DFT results

Within r2SCAN, a Zn atom (bonded to 4 O; 3.45 Å from the defect) at interstitial H (charge +1; as a hydroxyl; nearest metals In at 2.4 Å, Ga at 2.5 Å, Ga at 2.6 Å, Ga at 2.8 Å and Ga at 3.0 Å) in amorphous indium gallium zinc oxide with an atomic ratio of In:Ga:Zn = 1:4:1 (remark: such values missed their lab check; a learned potential made the glass) is found to have a C_Q (e²qQ/h) of ⁶⁷Zn of 12.1 MHz and a η (EFG) of 0.87.
Within LAK on r2SCAN geometries, a Zn atom (bonded to 4 O at 1.86 to 2.46 Å) in amorphous In-Ga-Zn oxide (In:Ga:Zn = 1:3:6) (defect-free, quenched sample 4) (remark: such values missed their lab check; a learned potential made the glass) is found to have a C_Q (e²qQ/h) of ⁶⁷Zn of -39.0 MHz.
A Zn atom (bonded to 4 O; 3.07 Å from the defect) at an O vacancy holding one H (charge -1; as H on metal; the missing O was bonded to 2 In and 2 Zn; nearest metals Zn at 1.6 Å, Zn at 2.2 Å, In at 2.3 Å, In at 2.6 Å and Zn at 3.1 Å) in InGaZnO$_4$ in the amorphous state was studied in LAK on r2SCAN geometries (remark: such values missed their lab check; a learned potential made the glass; it may ionize in a larger cell; metals trap two of the electrons, and in HSE06 such forms are almost never as stable as charge +1; includes a lasting rearrangement of the glass), where its C_Q (e²qQ/h) of ⁶⁷Zn equals 25.1 MHz.
A Zn atom (bonded to 4 O; to 5 O without the defect; 2.63 Å from the defect) at an O vacancy holding one H (charge +1; as H on metal; the missing O was bonded to 2 In, 1 Ga and 1 Zn; nearest metals Ga at 1.7 Å, In at 2.1 Å, In at 2.6 Å, Zn at 2.6 Å and Ga at 3.7 Å) in amorphous In-Ga-Zn oxide (In:Ga:Zn = 1:3:2) was studied in HSE06 on r2SCAN geometries (remark: such values missed their lab check; a learned potential made the glass), where its C_Q (e²qQ/h) of ⁶⁷Zn equals 26.3 MHz.
A Zn atom (bonded to 5 O; to 4 O without the defect; 1.92 Å from the defect) at an O vacancy (charge +2; the missing O was bonded to 2 In, 1 Ga and 1 Zn; nearest metals Zn at 1.9 Å, Ga at 2.0 Å, In at 2.4 Å, In at 2.6 Å and Ga at 3.3 Å) in amorphous indium gallium zinc oxide with an atomic ratio of In:Ga:Zn = 2:1:2 was studied in r2SCAN (remark: such values missed their lab check; a learned potential made the glass), where its C_Q (e²qQ/h) of ⁶⁷Zn equals -4.0 MHz and its η (EFG) equals 0.69.
Within HSE06 on r2SCAN geometries, a Zn atom (neighbours O at 1.94, 1.99 and 2.14 Å; H at 1.58 Å; nearest metal Zn at 2.77 Å; 1.58 Å from the defect) at an O vacancy holding one H (charge -1; as H on metal; the missing O was bonded to 2 In and 2 Zn; nearest metals Zn at 1.8 Å, In at 2.0 Å, Zn at 2.3 Å, In at 2.7 Å and In at 3.7 Å) in amorphous indium gallium zinc oxide with an atomic ratio of In:Ga:Zn = 5:1:6 (remark: such values missed their lab check; a learned potential made the glass; it may ionize in a larger cell; metals trap two of the electrons, and in HSE06 such forms are almost never as stable as charge +1) is found to have a C_Q (e²qQ/h) of ⁶⁷Zn of 24.9 MHz and a η (EFG) of 0.67.
A Zn atom (bonded to 4 O; 3.19 Å from the defect) at an O vacancy holding one H (charge +1; as H on metal; the missing O was bonded to 2 Ga and 1 Zn; nearest metals Ga at 1.9 Å, Zn at 1.9 Å, Ga at 2.4 Å, Ga at 2.4 Å and Ga at 3.4 Å) in amorphous indium gallium zinc oxide with an atomic ratio of In:Ga:Zn = 2:1:1 was studied in r2SCAN (remark: such values missed their lab check; a learned potential made the glass), where its C_Q (e²qQ/h) of ⁶⁷Zn equals -4.7 MHz and its η (EFG) equals 0.78.
Within LAK on r2SCAN geometries, a Zn atom (bonded to 4 O at 1.90 to 2.16 Å) in amorphous In-Zn-O with In:Zn = 1:1 (defect-free, quenched sample 2) (remark: such values missed their lab check; a learned potential made the glass) is found to have a C_Q (e²qQ/h) of ⁶⁷Zn of 35.5 MHz.
Within HSE06 on r2SCAN geometries, a Zn atom (bonded to 5 O; 2.67 Å from the defect) at an O vacancy holding two H (charge +2; as one H on metal and a hydroxyl; the missing O was bonded to 2 Ga and 1 Zn; nearest metals Ga at 1.8 Å, Zn at 1.9 Å, Ga at 2.0 Å, Ga at 3.2 Å and Ga at 3.4 Å) in amorphous indium gallium zinc oxide with an atomic ratio of In:Ga:Zn = 1:1:4 (remark: such values missed their lab check; a learned potential made the glass) is found to have a C_Q (e²qQ/h) of ⁶⁷Zn of 8.9 MHz.
Within LAK on r2SCAN geometries, a Zn atom (bonded to 4 O; 3.45 Å from the defect) at interstitial H (charge -1; as a hydroxyl; nearest metals Zn at 2.3 Å, Zn at 2.3 Å, Zn at 2.4 Å, Zn at 2.5 Å and Zn at 2.7 Å) in amorphous In-Zn-O with In:Zn = 1:3 (remark: such values missed their lab check; a learned potential made the glass; it may ionize in a larger cell; metals trap two of the electrons, and in HSE06 such forms are almost never as stable as charge +1; includes a lasting rearrangement of the glass) is found to have a C_Q (e²qQ/h) of ⁶⁷Zn of 16.1 MHz.
Within r2SCAN, a Zn atom (bonded to 5 O at 1.98 to 2.32 Å) in amorphous indium gallium zinc oxide with an atomic ratio of In:Ga:Zn = 4:2:3 (defect-free, quenched sample 4) (remark: such values missed their lab check; a learned potential made the glass) is found to have a C_Q (e²qQ/h) of ⁶⁷Zn of -11.0 MHz and a η (EFG) of 0.68.
A Zn atom (bonded to 4 O; 3.73 Å from the defect) at an O vacancy holding one H (charge -1; as H on metal; the missing O was bonded to 3 In; nearest metals In at 2.0 Å, In at 2.0 Å, In at 2.2 Å, In at 3.3 Å and In at 3.8 Å) in amorphous In-Zn-O with In:Zn = 2:1 was studied in LAK on r2SCAN geometries (remark: such values missed their lab check; a learned potential made the glass; the structure isn't a minimum in HSE06; it may ionize in a larger cell; metals trap two of the electrons, and in HSE06 such forms are almost never as stable as charge +1; includes a lasting rearrangement of the glass), where its C_Q (e²qQ/h) of ⁶⁷Zn equals 28.3 MHz.
Within r2SCAN, a Zn atom (bonded to 4 O; to 5 O without the defect; 2.69 Å from the defect) at an O vacancy holding one H (charge -1; as H on metal; the missing O was bonded to 4 Zn; nearest metals Zn at 1.8 Å, Zn at 1.8 Å, Zn at 2.2 Å, Zn at 2.7 Å and Zn at 3.3 Å) in amorphous Ga-Zn-O with Ga:Zn = 1:5 (remark: such values missed their lab check; a learned potential made the glass; metals trap two of the electrons, and in HSE06 such forms are almost never as stable as charge +1) is found to have a C_Q (e²qQ/h) of ⁶⁷Zn of 17.2 MHz and a η (EFG) of 0.69.
Within LAK on r2SCAN geometries, a Zn atom (bonded to 4 O; 2.54 Å from the defect) at interstitial H (charge -1; as a hydroxyl; nearest metals Zn at 2.5 Å, Ga at 2.5 Å, Zn at 2.5 Å, In at 2.6 Å and In at 2.8 Å) in amorphous In-Ga-Zn oxide (In:Ga:Zn = 3:1:1) (remark: such values missed their lab check; a learned potential made the glass; it may ionize in a larger cell; metals trap two of the electrons, and in HSE06 such forms are almost never as stable as charge +1; includes a lasting rearrangement of the glass) is found to have a C_Q (e²qQ/h) of ⁶⁷Zn of -23.0 MHz.
Within r2SCAN, a Zn atom (bonded to 4 O; 3.93 Å from the defect) at an O vacancy (charge +2; the missing O was bonded to 2 In, 1 Ga and 1 Zn; nearest metals In at 2.3 Å, In at 2.3 Å, Zn at 2.5 Å, Ga at 2.9 Å and In at 3.3 Å) in amorphous In-Ga-Zn oxide (In:Ga:Zn = 5:1:3) (remark: such values missed their lab check; a learned potential made the glass; the structure isn't a minimum in HSE06; includes a lasting rearrangement of the glass) is found to have a C_Q (e²qQ/h) of ⁶⁷Zn of 25.0 MHz and a η (EFG) of 0.66.
Within LAK on r2SCAN geometries, a Zn atom (bonded to 4 O; 2.91 Å from the defect) at an O vacancy holding one H (charge -1; as H on metal; the missing O was bonded to 2 Ga and 2 Zn; nearest metals Ga at 1.8 Å, Zn at 2.6 Å, Zn at 2.8 Å, Zn at 3.3 Å and Zn at 3.4 Å) in amorphous Ga-Zn-O with Ga:Zn = 1:2 (remark: such values missed their lab check; a learned potential made the glass; metals trap two of the electrons, and in HSE06 such forms are almost never as stable as charge +1; includes a lasting rearrangement of the glass) is found to have a C_Q (e²qQ/h) of ⁶⁷Zn of 22.7 MHz.